Calculated properties

SiO2(101) (α-cristobalite, 4.9 single silanols/nm²), band of the twist of NH2 bonded to N and Ru (mixed with the bend of NH bonded to N and Ru; rock of NH2 bonded to N and Ru; one mode per cell) at the reacting site after the step O-Ru(EtCp)* + N2H4 → O-Ru(NHNH2)* + EtCpH (earlier: Ru(EtCp)(dmpd) binds at O-H and loses dmpd as Hdmpd; dmpd = 2,4-dimethylpentadienyl), 1.6 nm² cell / rev-vdW-DF2 (remark: not checked against measurements; the product may have lower forms) / infrared intensity (per cell, field normal to the surface) 1.5 km/mol